First-principles data

* Li₄PdIrO₆ (space group C2): r2SCAN meta-GGA ⟨q_Bader⟩(Li) 0.91 e, ⟨q_Bader⟩(Pd) 1.39 e, ⟨q_Bader⟩(Ir) 1.76 e, ⟨q_Bader⟩(O) -1.13 e
* YGe (space group I4₁/amd): r2SCAN meta-GGA ⟨q_Bader⟩(Y) 1.54 e, ⟨q_Bader⟩(Ge) -1.54 e
* TmCoGa₅ (space group P4/mmm): r2SCAN meta-GGA ⟨q_Bader⟩(Tm) 1.41 e, ⟨q_Bader⟩(Co) -0.57 e, ⟨q_Bader⟩(Ga) -0.17 e
* Na2CuMgF6 (space group P21/c): r²SCAN+U ⟨q_Bader⟩(Na) 0.91 e, ⟨q_Bader⟩(Cu) 1.46 e, ⟨q_Bader⟩(Mg) 1.79 e, ⟨q_Bader⟩(F) -0.84 e
* Li₄Np₃VSe₈ (space group R3̄m): r2SCAN meta-GGA ⟨q_Bader⟩(Li) 0.91 e, ⟨q_Bader⟩(Np) 1.80 e, ⟨q_Bader⟩(V) 1.28 e, ⟨q_Bader⟩(Se) -1.29 e
* Sr₄Ti₃MoO₁₂ (space group C2/m): r²SCAN+U ⟨q_Bader⟩(Sr) 1.63 e, ⟨q_Bader⟩(Ti) 2.37 e, ⟨q_Bader⟩(Mo) 2.38 e, ⟨q_Bader⟩(O) -1.34 e
* C10H18N8O14U (space group P-1): r²SCAN+rVV10 ⟨q_Bader⟩(U) 3.06 e, ⟨q_Bader⟩(C) 0.50 e, ⟨q_Bader⟩(O) -0.61 e, ⟨q_Bader⟩(N) -0.23 e, ⟨q_Bader⟩(H) 0.12 e
* La₄Ru₂Ag₅ (space group P2/m): r2SCAN meta-GGA ⟨q_Bader⟩(La) 1.36 e, ⟨q_Bader⟩(Ru) -1.09 e, ⟨q_Bader⟩(Ag) -0.65 e
* Sr₂Pt₃AuBi₄ (space group P4̄m2): r²SCAN+rVV10 ⟨q_Bader⟩(Sr) 1.46 e, ⟨q_Bader⟩(Pt) -1.09 e, ⟨q_Bader⟩(Au) -0.71 e, ⟨q_Bader⟩(Bi) 0.27 e
* PaPtCu (space group P6₃/mmc): r2SCAN meta-GGA ⟨q_Bader⟩(Pa) 1.64 e, ⟨q_Bader⟩(Pt) -1.42 e, ⟨q_Bader⟩(Cu) -0.22 e
* α-ZrSb₂: r2SCAN meta-GGA ⟨q_Bader⟩(Zr) 1.42 e, ⟨q_Bader⟩(Sb) -0.71 e
* BaCu₃ (space group P6₃/mmc): r2SCAN meta-GGA ⟨q_Bader⟩(Ba) 1.16 e, ⟨q_Bader⟩(Cu) -0.39 e
* Hf3Cu4Ge2 (space group P-62m): r2SCAN meta-GGA ⟨q_Bader⟩(Hf) 1.53 e, ⟨q_Bader⟩(Cu) -0.47 e, ⟨q_Bader⟩(Ge) -1.36 e
* K₃CeBi₃S₈ (space group R3̄m): r²SCAN+rVV10 ⟨q_Bader⟩(K) 0.82 e, ⟨q_Bader⟩(Ce) 1.95 e, ⟨q_Bader⟩(Bi) 1.40 e, ⟨q_Bader⟩(S) -1.07 e
* CaReO₄Cl (space group C2/m): r2SCAN meta-GGA ⟨q_Bader⟩(Ca) 1.66 e, ⟨q_Bader⟩(Re) 2.99 e, ⟨q_Bader⟩(O) -0.96 e, ⟨q_Bader⟩(Cl) -0.79 e
* Sr₃Ga₂Al (space group P2₁/c): r2SCAN meta-GGA ⟨q_Bader⟩(Sr) 1.22 e, ⟨q_Bader⟩(Ga) -1.57 e, ⟨q_Bader⟩(Al) -0.52 e
* K₂SnBr₄ (space group P2₁2₁2): r²SCAN+rVV10 ⟨q_Bader⟩(K) 0.85 e, ⟨q_Bader⟩(Sn) 1.20 e, ⟨q_Bader⟩(Br) -0.72 e
* YW₂Si₂C (space group P4/mmm): r2SCAN meta-GGA ⟨q_Bader⟩(Y) 1.78 e, ⟨q_Bader⟩(W) 0.62 e, ⟨q_Bader⟩(Si) -0.66 e, ⟨q_Bader⟩(C) -1.68 e
* B1 YBi: r²SCAN+rVV10 ⟨q_Bader⟩(Y) 1.71 e, ⟨q_Bader⟩(Bi) -1.71 e
* MnFeGe (space group P3̄m1): r2SCAN meta-GGA ⟨q_Bader⟩(Mn) 0.56 e, ⟨q_Bader⟩(Fe) -0.03 e, ⟨q_Bader⟩(Ge) -0.52 e
* ZrTi₂AuO (space group P4/mmm): r2SCAN meta-GGA ⟨q_Bader⟩(Zr) 1.56 e, ⟨q_Bader⟩(Ti) 1.19 e, ⟨q_Bader⟩(Au) -2.37 e, ⟨q_Bader⟩(O) -1.57 e
* Sr₃TaAs₃O (space group Pnma): r²SCAN+rVV10 ⟨q_Bader⟩(Sr) 1.48 e, ⟨q_Bader⟩(Ta) 1.75 e, ⟨q_Bader⟩(As) -1.62 e, ⟨q_Bader⟩(O) -1.33 e
* KPrP₄O₁₂ (space group P2₁): r2SCAN meta-GGA ⟨q_Bader⟩(K) 0.90 e, ⟨q_Bader⟩(Pr) 2.43 e, ⟨q_Bader⟩(P) 3.88 e, ⟨q_Bader⟩(O) -1.57 e
* AcSnH (space group Cmcm): r2SCAN meta-GGA ⟨q_Bader⟩(Ac) 1.72 e, ⟨q_Bader⟩(Sn) -1.01 e, ⟨q_Bader⟩(H) -0.72 e